DFT results

cubic Y₄Pt₂N (Fd3̄m), He interstitial (Heᵢ) | r²SCAN | change of the cell's net moment with one He atom added: 0.00 μB
tetragonal TiAl₃ (I4/mmm), He interstitial (Heᵢ) | r²SCAN | change of the cell's net moment with one He atom added: 0.00 μB
Sc2Al2S2F7 (I4/mmm), interstitial He | SCAN | change of the cell's net moment with one He atom added: 0.00 μB
cubic Sc₄MgRu₆As₆ (Im3̄m), He interstitial (Heᵢ) | r²SCAN | change of the cell's net moment with one He atom added: -0.04 μB
monoclinic YZr₃N₅ (Cm), He interstitial (Heᵢ) | r²SCAN | change of the cell's net moment with one He atom added: 0.00 μB
trigonal Ni₂GaGe₂ (P3̄m1), He interstitial (Heᵢ) | r²SCAN | change of the cell's net moment with one He atom added: 0.00 μB
ScZr6N8 (Fm-3m), interstitial He | r²SCAN | change of the cell's net moment with one He atom added: 0.00 μB
monoclinic ScZr₃N₅ (Cm), He interstitial (Heᵢ) | r²SCAN | change of the cell's net moment with one He atom added: 0.00 μB
triclinic Zr₄Ti₅N₁₀ (P1̄), He interstitial (Heᵢ) | r²SCAN | change of the cell's net moment with one He atom added: 0.00 μB
cubic Ta₇C₈ (Fm3̄m), He interstitial (Heᵢ) | r²SCAN | change of the cell's net moment with one He atom added: 0.00 μB
monoclinic Ba₂LaBiO₆ (P2₁/c), He interstitial (Heᵢ) | r²SCAN | change of the cell's net moment with one He atom added: 0.00 μB
rhombohedral Cd₂InSbO₆ (R3), He interstitial (Heᵢ) | r²SCAN | change of the cell's net moment with one He atom added: 0.00 μB
tetragonal Rh₃GaSb (P4/nmm), He interstitial (Heᵢ) | r²SCAN | change of the cell's net moment with one He atom added: 0.00 μB
ZrIrSb (F-43m), interstitial He | r²SCAN | change of the cell's net moment with one He atom added: 0.00 μB
cubic Ti₄Ru₇As₆ (Im3̄m), He interstitial (Heᵢ) | revTPSS | change of the cell's net moment with one He atom added: 0.00 μB
orthorhombic Y₂(CO₃)₃ (Amm2), He interstitial (Heᵢ) | r²SCAN | change of the cell's net moment with one He atom added: 0.00 μB